DFT results

1. Bi3O4Br in P4/mmm, neutral Bi interstitial, 32-atom cell, from the pure elements: HSE06 (remark: doubtful: it includes the strain energy of another functional's geometry) formation energy 5.50 eV
2. monoclinic InCoTiSe₃ in P2₁/m, monoclinic, neutral In self-interstitial, pure-element reservoirs, 36-atom supercell: r2SCAN (remark: doubtful: it includes the strain energy of another functional's geometry) formation energy 0.83 eV
3. In6AlAs4Sb3 in R3m, neutral As vacancy (site 1 of 4), 42-atom cell, from the pure elements: r2SCAN+D3(BJ)-ATM (remark: doubtful: it includes the strain energy of another functional's geometry) formation energy 2.65 eV
4. tetragonal La₂RhAu₃Zn₄ in P4̄m2, tetragonal, neutral vacancy on the Au sublattice (4-fold site), pure-element reservoirs, 30-atom supercell: r2SCAN formation energy 1.34 eV
5. CaMg5Se6 in C2/m, neutral Mg vacancy (site 1 of 3), 36-atom cell, from the pure elements: r2SCAN formation energy 5.01 eV
6. tetragonal Hf₄PdCu in P4/mmm, tetragonal, neutral vacancy on the Pd sublattice, pure-element reservoirs, 54-atom supercell: HSE06 (remark: doubtful: it includes the strain energy of another functional's geometry) formation energy 2.39 eV
7. tetragonal NbWMo₆ in P4/mmm, tetragonal, neutral vacancy on the Mo sublattice (site 3 of 3), pure-element reservoirs, 32-atom supercell: OFR2 (remark: doubtful: it includes the strain energy of another functional's geometry) formation energy 3.42 eV
8. trigonal Hf₆CuAs₂ in P31m, trigonal, neutral vacancy on the Hf sublattice (11-fold site), pure-element reservoirs, 27-atom supercell: r2SCAN+rVV10 (remark: doubtful: it includes the strain energy of another functional's geometry) formation energy 3.18 eV
9. Al3B2As5 in Cm, neutral As vacancy (next to 1 B), 30-atom cell, from the pure elements: PBEsol formation energy 3.05 eV
10. trigonal TaNb₃VN₅ in P3m1, trigonal, neutral vacancy on the Nb sublattice (site 3 of 3), pure-element reservoirs, 40-atom supercell: r2SCAN+D3(BJ) formation energy 4.27 eV
11. B6P2AsSb3 in P3m1, neutral Sb vacancy (site 2 of 3), 48-atom cell, from the pure elements: SOGGA (remark: doubtful: it includes the strain energy of another functional's geometry) formation energy 4.67 eV
12. triclinic NbSe₂ICl in P1̄, triclinic, neutral vacancy on the Se sublattice (site 2 of 2), pure-element reservoirs, 30-atom supercell: HSE06+D3(BJ) (remark: doubtful: it includes the strain energy of another functional's geometry) formation energy 0.84 eV
13. hexagonal Zr₃GeN₂ in P6₃/mmc, hexagonal, neutral vacancy on the Ge sublattice, pure-element reservoirs, 36-atom supercell: r2SCAN+SOC (remark: doubtful: it includes the strain energy of another functional's geometry) formation energy 2.29 eV
14. trigonal HfPt₂O₆ in P3̄1m, trigonal, neutral Hf self-interstitial, pure-element reservoirs, 27-atom supercell: MACE-MPA-0+D3(BJ) (machine-learned potential) formation energy -4.54 eV
15. InScN2 in Pmc21, neutral Sc vacancy, 32-atom cell, from the pure elements: PBEsol formation energy 10.28 eV
16. IrCo5Al2 in Amm2, neutral Co-on-Al antisite (site 1 of 2), 32-atom cell, from the pure elements: MACE-MPA-0 (machine-learned potential) (remark: doubtful: the cells may differ in a second way, such as a distortion that only some of them made, so their differences needn't come from the stated change) formation energy 1.18 eV
17. Sr2Bi2O5 in P21/c, neutral Bi vacancy, 36-atom cell, from the pure elements: PBEsol formation energy 5.31 eV
18. Sn3Si4C3 in Cm, neutral C-on-Si antisite (next to 4 Si), 30-atom cell, from the pure elements: PET-MAD-S 1.6 (machine-learned potential) formation energy -0.18 eV
19. monoclinic Ba₂MgAl₂As₄ in C2/m, monoclinic, neutral O interstitial, pure-element reservoirs, 36-atom supercell: r2SCAN+D3(BJ)-ATM formation energy -2.65 eV
20. tetragonal Sc₅CN₄ in I4/m, tetragonal, neutral vacancy on the Sc sublattice (next to 2 C and 4 N), pure-element reservoirs, 30-atom supercell: PET-MAD-S 1.6 (machine-learned potential) formation energy 9.23 eV
21. monoclinic Cd₃Zn₄S₇ in Cm, monoclinic, neutral vacancy on the S sublattice (site 4 of 7), pure-element reservoirs, 28-atom supercell: LDA (remark: doubtful: it includes the strain energy of another functional's geometry) formation energy 2.93 eV
22. Zr2FeNi9 in P4/mmm, neutral Zr-on-Ni antisite (site 4 of 4), 48-atom cell, from the pure elements: PET-OMat-S (machine-learned potential) formation energy 0.69 eV
23. trigonal TiMoCN in P3, trigonal, neutral vacancy on the C sublattice, pure-element reservoirs, 36-atom supercell: PBEsol formation energy -0.42 eV
24. tetragonal Tl₂SeCl₂Br₄ in I4/m, tetragonal, neutral antisite Br on the Cl sublattice, pure-element reservoirs, 36-atom supercell: PBEsol formation energy 0.16 eV
25. monoclinic Co₄B₃ in C2/c, monoclinic, neutral vacancy on the Co sublattice (site 1 of 2), 42-atom supercell, B-rich conditions: r2SCAN+rVV10 (remark: doubtful: it includes the strain energy of another functional's geometry) formation energy 1.17 eV
26. SrYPt2P2 in P-3m1, neutral Pt-on-Y antisite, 24-atom cell, from the pure elements: HSE06 (remark: doubtful: it includes the strain energy of another functional's geometry) formation energy 4.95 eV
27. tetragonal Zr₂PtGe₂ in P4/mbm, tetragonal, neutral vacancy on the Zr sublattice, pure-element reservoirs, 30-atom supercell: vdW-DF2 (remark: doubtful: it includes the strain energy of another functional's geometry) formation energy 0.33 eV
28. tetragonal LiCaAs in P4/nmm, tetragonal, neutral antisite As on the Li sublattice, pure-element reservoirs, 24-atom supercell: PBEsol formation energy 2.35 eV
29. BiIn₃Te₆, neutral vacancy on the Te sublattice (site 4 of 6) in a sheet, pure-element reservoirs, 40-atom supercell: PBEsol formation energy 0.87 eV
30. monoclinic Pt₂Cu₃ in C2/m, monoclinic, neutral C interstitial, 30-atom supercell, Cu-rich conditions: r2SCAN+SOC (remark: doubtful: it includes the strain energy of another functional's geometry) formation energy 2.26 eV
31. trigonal In₅Ga₃As₈ in P3m1, trigonal, neutral vacancy on the As sublattice (next to 4 In), pure-element reservoirs, 32-atom supercell: SevenNet-l3i5+D3(BJ) (machine-learned potential) formation energy 1.61 eV
32. orthorhombic In₄GaTe₄Se in Imm2, orthorhombic, neutral antisite In on the Te sublattice (site 2 of 4), pure-element reservoirs, 30-atom supercell: mBEEF (remark: doubtful: it includes the strain energy of another functional's geometry) formation energy 0.38 eV